Simulation summary

We ran ωB97M-V//ωB97X-D3(BJ) on gaseous SnF2Br⁺ (cation of: bromodifluorotin) and found that its ground-state multiplicity is 1.
When gaseous ZrCl2(OMe)⁻ (anion of: dichloro(methoxo)zirconium) is calculated with ωB97M-V//ωB97X-D3(BJ), the ground-state multiplicity is 1.
We ran ωB97M-V//ωB97X-D3(BJ) on gaseous Rh(OAc)⁻ (anion of: (acetato)rhodium) (remark: a ground state's spin is unsure) and found that its ground-state multiplicity is 4.
When gaseous RhMe(CO)4 (name: tetracarbonyl(methyl)rhodium) is calculated with ωB97M-V//ωB97X-D3(BJ), the ground-state multiplicity is 1.
We ran ωB97M-V//ωB97X-D3(BJ) on gaseous Fe(O2CH)2⁺ (cation of: bis(formato)iron) and found that its ground-state multiplicity is 6.
We ran ωB97M-V//ωB97X-D3(BJ) on gaseous Mo(NtBu)Br2⁻ (anion of: dibromo(tert-butylimido)molybdenum) (remark: a ground state's spin is unsure) and found that its ground-state multiplicity is 4.
When gaseous Zr(MeCp)2 (name: bis(methylcyclopentadienyl)zirconium) is calculated with ωB97M-V//ωB97X-D3(BJ), the ground-state multiplicity is 3.
We ran ωB97M-V//PBE0-D3(BJ) on gaseous BiH (remark: spin-orbit coupling is treated only roughly) and found that its spin multiplicity of the ground state is 3.
When gaseous SbOBr (name: bromooxoantimony) is calculated with ωB97M-V//ωB97X-D3(BJ), the ground-state multiplicity is 1.
We ran ωB97M-V//ωB97X-D3(BJ) on gaseous Hf(NMe2)(OMe) (name: (dimethylamido)(methoxo)hafnium) and found that its ground-state multiplicity is 1.
When gaseous CoCl(NH2) (name: amidochlorocobalt) is calculated with ωB97M-V//ωB97X-D3(BJ), the ground-state multiplicity is 4.
We ran ωB97M-V//ωB97X-D3(BJ) on gaseous Ru(Me-amd) (name: (N,N'-dimethylacetamidinato)ruthenium) (remark: a ground state's spin is unsure) and found that its ground-state multiplicity is 4.
We ran ωB97M-V//ωB97X-D3(BJ) on gaseous SnBr⁻ (anion of: tin monobromide) and found that its ground-state multiplicity is 3.
When gaseous P(OH)2⁻ (in loosely held pieces, anion of: dihydroxophosphorus) is calculated with ωB97M-V//ωB97X-D3(BJ) (remark: a ground state's spin is unsure), the ground-state multiplicity is 3.
When gaseous In(NEtMe)2⁻ (anion of: bis(ethylmethylamido)indium) is calculated with ωB97M-V//ωB97X-D3(BJ), the ground-state multiplicity is 1.
We ran ωB97M-V//PBE0-D3(BJ) on gaseous GaEt2 and found that its spin multiplicity of the ground state is 2.
When gaseous Ge(vinyl)⁻ (anion of: vinylgermanium) is calculated with ωB97M-V//ωB97X-D3(BJ), the ground-state multiplicity is 3.
We ran ωB97M-V//PBE0-D3(BJ) on gaseous [Cu(OtBu)]2 and found that its spin multiplicity of the ground state is 1.
When gaseous W(CO)3(N2) (name: tricarbonyl(dinitrogen)tungsten) is calculated with ωB97M-V//ωB97X-D3(BJ), the ground-state multiplicity is 1.
When gaseous Co(CF3)(CO)4 is calculated with ωB97M-V//PBE0-D3(BJ), the spin multiplicity of the ground state is 1.
We ran ωB97M-V//ωB97X-D3(BJ) on gaseous Cu(allyl)2⁻ (rearranged, anion of: bis(allyl)copper) and found that its ground-state multiplicity is 1.
We ran ωB97M-V//ωB97X-D3(BJ) on gaseous GaH2⁻ (anion of: gallium dihydride) and found that its ground-state multiplicity is 1.
We ran ωB97M-V//ωB97X-D3(BJ) on gaseous RuOCl4⁻ (anion of: tetrachlorooxoruthenium) and found that its ground-state multiplicity is 2.
When gaseous PBr2⁺ (cation of: phosphorus dibromide) is calculated with ωB97M-V//ωB97X-D3(BJ), the ground-state multiplicity is 1.